Calculated properties

PBEsol on r2SCAN geometries predicts that the mean line of the regular Ti atoms inside the electrode in a stack of TiN(001)–monoclinic ZrO2(010)–TiN(001) sandwich structure (remark: one small model of the interface; the stack has a lower, rebuilt form) has a standard deviation over atoms of the initial-state Ti 2p shift of 0.02 eV.